DFT results

We ran rev-vdW-DF2 on the step with initial state cyclo[C(C(CH)(CH3))CHCHC(CH2)CHCH]* and final state cyclo[C(C(C)(CH3))CHCHC(CH2)CHCH]* + H* on Ru (10-11) and found that its stretched C-H bond length in the TS geometry (bond breaking) is 1.59 Å, its magnitude of the TS imaginary frequency with the slab atoms held fixed is 796 cm⁻¹, its transition-state net Bader charge of the adsorbate is -0.98 e and its ZPE correction to the forward barrier is -0.10 eV.
We ran rev-vdW-DF2 on the reaction PhEt* → cyclo[C(CHCH3)CHCHCHCHCH]* + H* on Mo(111) (PhEt: ethylbenzene) and found that its stretched C-H bond length in the TS geometry (bond breaking) is 1.56 Å, its magnitude of the TS imaginary frequency with the slab atoms held fixed is 969 cm⁻¹, its transition-state net Bader charge of the adsorbate is -1.30 e and its ZPE correction to the forward barrier is -0.13 eV.
When the reaction IrCp(CO)2* + O* → Ir(cyclo[CCHCHCHCH])(CO)2* + OH* on Ir(111) is calculated with rev-vdW-DF2, the stretched C-H bond length in the TS geometry (bond breaking) is 1.34 Å, the H-O separation at the saddle point for the nascent bond is 1.28 Å, the magnitude of the TS imaginary frequency with the slab atoms held fixed is 1363 cm⁻¹, the transition-state net Bader charge of the adsorbate is -0.69 e and the ZPE correction to the forward barrier is -0.14 eV.
When the formation of adsorbed 1,5-cyclooctadiene and H* from cyclo[CH2CH2CH2CHCH2CH2CHCH]* on Cu(111) (cod: 1,5-cyclooctadiene) is calculated with rev-vdW-DF2, the stretched C-H bond length in the TS geometry (bond breaking) is 1.58 Å, the magnitude of the TS imaginary frequency with the slab atoms held fixed is 887 cm⁻¹, the transition-state net Bader charge of the adsorbate is -0.21 e and the ZPE correction to the forward barrier is -0.12 eV.